Calculated properties

Task: estimate the HSE06 result for orthorhombic KVBrCl5 (space group Imm2, No. 44) (remark: doubtful: the cell and its end members may not have kept one structure).
Answer: enthalpy of mixing ΔH_mix from the F-43m end members KVCl6 and KVBr6 0.469 meV atom⁻¹

Task: estimate the r2SCAN result for rhombohedral Cs2SnS2O8 (space group R-3m, No. 166).
Answer: direction-averaged hole mass mh (harmonic mean) 2.002 m₀

Task: estimate the SCAN0 result for Ga3BP4 (space group R3m).
Answer: computed Eg 2.47 eV

Task: estimate the DD-r2SCANH result for Al3PAs2 (space group P3m1) (+2.4% biaxial strain in the (0001) plane).
Answer: computed min. direct gap 2.794 eV